| Formula | Case | Functional | Remark | Quadrupole coupling C_Q of ⁷¹Ga [MHz] |
|---|---|---|---|---|
| amorphous InGaZnO4 (a-InGaZnO4) | Ga atom (bonded to 4 O; 3.84 Å from the defect) at an O vacancy (charge +2; the missing O was bonded to 2 Ga and 1 Zn; nearest metals Zn at 1.9 Å, Ga at 2.1 Å, Ga at 2.7 Å, In at 3.6 Å and Ga at 3.8 Å) | HSE06 on r2SCAN geometries | such values missed their lab check; a learned potential made the glass; includes a lasting rearrangement of the glass | 13.6 |